Simulation summary

At the GGA-PBEsol level, Ga2Rh3Ca (P6/mmm) shows a bulk elastic modulus of 144 GPa. At the r2SCAN meta-GGA level, Al10VTi4Ge5 (I4/m) shows a cell volume per atom of 15.3 Å3/atom. According to HSE06 with spin-orbit coupling where it matters, at 300 K, Nb2BaO6 (Pmma) has an electron density-of-states effective mass (HSE06) of 1.85 m₀. At the HSE06 hybrid DFT level, LiBaAgSiO4 (I-4) shows a calculated smallest direct gap of 4.59 eV and a calculated E_gap with SO coupling of 3.74 eV.